Nb5N6 (space group P63/mcm), (11-20) surface / r²SCAN / surface energy γ 2.2 J/m²